Computed values

Task: estimate the hybrid DFT (HSE06) result for a 2D sheet of AmOBr (in-plane strain: +0.75%, biaxial) (remark: doubtful).
Answer: calculated band-gap energy 2.22 eV

Q: What does hybrid DFT (HSE06) give for orthorhombic In₂W₃O₁₂?
A: The calculated band-gap energy is 6.15 eV.

Q: What does hybrid DFT (HSE06) give for Mg2MnSe3 (Imm2) (at 4 GPa)?
A: The calculated band-gap energy is 2.82 eV.

Q: What does PBEsol+DMFT give for Rb2NaCoH6 (P-3m1) (+3.6% shear strain between [0001] and [1-100])?
A: The calculated band-gap energy is 2.07 eV.

Task: estimate the HISS result for tetragonal Ru₄CoAu₄ intermetallic (#139) (-2.4% biaxial strain parallel to (100)).
Answer: calculated band-gap energy 0.00 eV

Q: What does DFT-PBEsol give for CoPd2 (Immm) (+1.5% biaxial strain in the (001) plane)?
A: The calculated band-gap energy is 0.00 eV.

Task: estimate the SCAN result for trigonal MgZn₅Se₂Te₄ (#156) (ε_[11̄00] = +2.25%, uniaxial).
Answer: calculated band-gap energy 1.03 eV

Q: What does HSEsol give for hexagonal Li₂Ba₂SbBi (#187) (shear strain of +4.5% between the [0001] and [112̄0] directions)?
A: The calculated band-gap energy is 1.10 eV.

Task: estimate the DFT-PBEsol result for tetragonal tungsten oxide (WO₃) (#113) (+1.5% biaxial strain parallel to (110), zero out-of-plane strain).
Answer: calculated band-gap energy 1.10 eV
As measured, unstrained WO3 (P21/c) has a band gap of 2.7 eV (indirect).

Q: What does hybrid DFT (HSE06) give for cubic Pt₇Sn intermetallic (#225)?
A: The calculated band-gap energy is 0.00 eV.

Q: What does hybrid DFT (HSE06) give for orthorhombic Co₃Fe₃Cu₂ intermetallic (#65) (remark: doubtful: the cell isn't fully relaxed)?
A: The calculated band-gap energy is 0.00 eV.

Task: estimate the PBE0@PBE result for tetragonal barium strontium zirconium oxide (BaSrZr₂O₆) (#123) (remark: doubtful: the cells may differ in a second way, such as a distortion that only some of them made, so their differences needn't come from the stated change).
Answer: calculated band-gap energy 5.84 eV